crystal  space group  system  functional  remark  surface formation energy [J/m²]
(001) orthorhombic KBrO4 surface  Pnma  -  r2SCAN meta-GGA  -  0.1
(013) orthorhombic Sc3NiSn2 surface  Pnma  -  r2SCAN+rVV10  -  1.3
Zn2GeS4  I-42m  (101) surface  r2SCAN meta-GGA  -  0.4
Ca2GaSbN4  Pmn21  (211) surface  r2SCAN meta-GGA  -  1.1
Ba2ZnS3  Pnma  (111) surface  r2SCAN meta-GGA  -  0.6
(10-12) hexagonal V2PtC surface  P63/mmc  -  r2SCAN meta-GGA  -  2.5
(100) A15 Zr3Au surface  Pm-3n  -  r2SCAN meta-GGA  -  1.9
(103) tetragonal Ag2AlBS4 surface  I-4  -  r2SCAN+rVV10  -  0.8
NaNi2IO6  R3  (0001) surface  r2SCAN+U  may be polar  0.9
(010) orthorhombic NaBa2O surface  Cmme  -  r2SCAN+rVV10  -  0.3
FePS  P21/c  (100) surface, no spin  r2SCAN meta-GGA  -  1.1
(10-17) rhombohedral Pt3ZnB surface  R-3m  -  r2SCAN meta-GGA  -  1.6